First-principles data

RPBE predicts that Si at the Σ17 (530)/[001] STGB of body-centered cubic W (areal solute density 1/0.88 nm⁻²) (remark: the same calculation in r2SCAN missed its lab check) has a segregation energy from a substitutional site in bulk W (negative if bound) (most stable site) of -1.17 eV.